Simulation summary

compound, space group, system, theory, remark, result, observed
AgLiH2, R-3m, -, PBEsol, without LO-TO splitting, highest zone-center phonon 1705 cm⁻¹, -
TiCd2O4, Pbam, -, HSE06, -, computed smallest direct gap 2.929 eV, -
Bi2MnTe4, -, sheet, PBE, -, electron affinity 4.06 eV, -
wurtzite MgS, P63mc, -0.8% biaxial strain in the (0001) plane, PBEsol, -, static dielectric constant 6.7, "unstrained MgS (rock salt, Fm-3m): static permittivity 11"
Mn2PF, Pm, -, PBE, -, density 4.067 g/cm³; mean distance to the nearest neighbour 2.157 Å; lattice constant a 5.631 Å; lattice constant b 3.323 Å; lattice constant c 7.002 Å; β of the conventional cell 95.05 °, -
ZnCdMg2O4, P3m1, ε_biax = +3.6% in the (11-20) plane, GW (G0W0 from PBE), -, computed smallest direct gap 1.493 eV, -
LiPdGa2, Fm-3m, at 10 GPa, PBEsol, -, lowest optical phonon at the zone centre (negative if imaginary) 179.4 cm⁻¹, -
10H-ZnS, -, uniaxially strained by +1.5% along [11-20], PET-OMat-S (machine-learned potential), -, "energy relative to the unstrained cell 1.331 meV/atom; uniaxial stress, positive in tension 1.394 GPa", -